Computed values

When triclinic RbKCo2O4 (space group P-1) is calculated with PBE+U, the average volume per atom is 18.0 Å3/atom.
We ran PBE on cubic In2Pb (space group Fm-3m) and found that its mean magnitude of the group velocity on the Fermi surface is 6.722 10⁵ m/s.
When ZrIr3B2 (space group P6/mmm) is calculated with optB88-vdW, the density of states N(E) averaged over approximately E_F ± 0.2 eV is 0.383 states/eV per atom.
We ran PBE on monoclinic Zn2GeP2Cl2 (space group C2) and found that its ΔE_f is -0.31 eV/atom.
When orthorhombic Hf2NbTa2C5 (space group Imm2) is calculated with r²SCAN, the average volume per atom is 11.6 Å3/atom.
When NbHfSe2Te2 (space group P2/m) is calculated with rev-vdW-DF2, the crystallographic density D_x is 7.404 g/cc, the mean nearest-neighbor separation is 2.699 Å, the length of lattice vector a is 6.361 Å, the b-axis lattice constant is 3.673 Å, the c is 6.576 Å and the conventional unit-cell parameter β is 92.31 degrees.
When tetragonal GeInSbS4 (space group I-4m2) (on the lattice of GeBiSbS4) is calculated with PBEsol, the calculated band gap E_g is 0.00 eV.
We ran PBE+D3(BJ) on monoclinic Zr2Sn2SSe7 (space group Cm) (remark: doubtful) and found that its density of states N(E) averaged over approximately E_F ± 0.4 eV is 0.241 states/eV per atom.
When LiAlH4 (space group P-43m) (+1.5% biaxial strain in the (110) plane) is calculated with WC, the calculated band gap E_g is 3.58 eV.
We ran PBE+D3(BJ) on Al3P2As (space group P3m1) and found that its average volume per atom is 21.1 Å3/atom.
When hexagonal RuTiCN (space group P63mc) is calculated with r²SCAN, the average volume per atom is 10.7 Å3/atom.
We ran GLLB-SC on rhombohedral In3GaO6 (space group R3) and found that its calculated band gap E_g is 2.94 eV.